compound & system & method & remark & result \\
\hline
amorphous Si$_{3}$N$_{4}$ with 4.3 NH$_{2}$ and 4.3 NH per 100 Å² of surface & reaction N-H* + MoO2Cl2 → N-MoO2Cl* + HCl at a full inhibitor layer of butanoic acid (bound by nPrCOOH + NH2* → C4H7O2* + NH3; 4.3 per nm²), less one molecule per cell,, 1.16 nm² supercell & r2SCAN+rVV10 & one patch of a glass that a learned potential made; the slab has a lower form & reacting Mo-N distance at the transition state 2.03 Å; reacting N-H distance at the transition state 1.42 Å; reacting Mo-Cl distance at the transition state 3.54 Å; reacting H-Cl distance at the transition state 1.50 Å \\
bare amorphous HfO2 & reaction [C6H7N]* + MoCl5 → [C6H7N]·MoCl5 at a full inhibitor layer of aniline (bound by aniline → C6H6N* + H*; 1.7 per nm²), 1.19 nm² cell & r2SCAN+rVV10 & one patch of a glass that a learned potential made & reacting Mo-N distance at the transition state 2.57 Å; reacting N-Hf distance at the transition state 2.69 Å \\
clean TiN(100) surface & reaction [C6H6N]* + Mo(C6H6)2 → [C6H6N]Mo(C6H6)* + C6H6 at a full inhibitor layer of aniline (bound by aniline → C6H6N* + ½ H2; 4.5 per nm²), less one molecule per cell,, 1.78 nm² supercell & r2SCAN+rVV10 & an unconfirmed saddle; other bonds change too & reacting Mo-N distance at the transition state 2.54 Å; reacting Mo-C distance at the transition state, shortest of 6 2.27 Å; d(Mo–C)_TS, longest of 6 reacting pairs 2.68 Å \\
bare tungsten(110) & reaction Mo(NtBu)2(NMe2)2 → Mo(NtBu)2(NMe2)* + NMe2* (Mo(NtBu)2(NMe2)2 = bis(tert-butylimido)bis(dimethylamido)molybdenum) at a full inhibitor layer of butanethiol (bound by BuSH → C4H9* + S* + ½ H2; 2.7 per nm²), less one molecule per cell,, 1.48 nm² supercell & r2SCAN+rVV10 & - & reacting Mo-N distance at the transition state 2.33 Å; reacting Mo-W distance at the transition state 3.29 Å; reacting N-W distance at the transition state 2.61 Å \\
a-Al$_{2}$O$_{3}$ with a surface OH coverage of 7.2 per nm² & reaction [C4H12NSi]* + Mo(CO)6 → [C4H12NSi]Mo(CO)5* + CO at a full inhibitor layer of bis(dimethylamino)dimethylsilane (bound by SiMe2(NMe2)2 + H* → SiC4H12N* + C2H7N; 1.8 per nm²), less one molecule per cell,, 1.11 nm² supercell & r2SCAN+rVV10 & one patch of a glass that a learned potential made; the slab has a lower form & reacting Mo-N distance at the transition state 3.00 Å; reacting Mo-C distance at the transition state 2.80 Å \\
amorphous SiO2 with 4.1 OH per nm² & reaction [C6H4N3]* + MoO2Cl2 → Cl* + [C6H4N3]MoO2Cl at a full inhibitor layer of benzotriazole (bound by benzotriazole + OH* → C6H4N3* + H2O; 2.1 per nm²), 1.45 nm² cell & r2SCAN+rVV10 & an unconfirmed saddle; one patch of a glass that a learned potential made; the slab has a lower form & reacting Mo-N distance at the transition state 3.11 Å; reacting Cl-Si distance at the transition state 2.13 Å; reacting Mo-Cl distance at the transition state 2.74 Å; reacting N-Si distance at the transition state 2.60 Å \\
a-TiO$_{2}$ with a surface OH coverage of 4.1 per nm² & reaction [C6H6N]* + MoO2Cl2 → Cl* + [C6H6N]MoO2Cl at a full inhibitor layer of aniline (bound by aniline + OH* → C6H6N* + H2O; 2.7 per nm²), 1.46 nm² supercell & r2SCAN+rVV10 & an unconfirmed saddle; one patch of a glass that a learned potential made & reacting Mo-N distance at the transition state 3.62 Å; reacting Cl-Ti distance at the transition state 3.12 Å; reacting Mo-Cl distance at the transition state 2.37 Å; reacting N-Ti distance at the transition state 1.93 Å \\